N3≡Ga• dangling bond near the SiO₂/Al₀.₂₅Ga₀.₇₅N polar-face interfaces, 0.6 Å into the Al0.25Ga0.75N from interface 1, the metal face, (0001), of Al0.25Ga0.75N against SiO2, total charge 0, reaction: among the atoms of Ga• + HF, a step that breaks O-H and forms O-H by LC-ωPBE (remark: one path at one site in one model; not checked against measurements) => energy of the final state relative to the neutral dangling bond alone and HF in the gas -0.60 eV, reaction energy from separated reactants to separated products 0.42 eV
Si3≡Si• dangling bond near the Al₂O₃/Si(001) interface, 0.9 Å into the Si from interface 1, the upper (001) face of Si against Al2O3, total charge 0, reaction: Si• + HF → Si-F + H by HISS (remark: one path at one site in one model; the released atom ends up bonded, not free; not checked against measurements) => energy of the final state relative to the neutral dangling bond alone and HF in the gas -0.07 eV, reaction energy from separated reactants to separated products 0.54 eV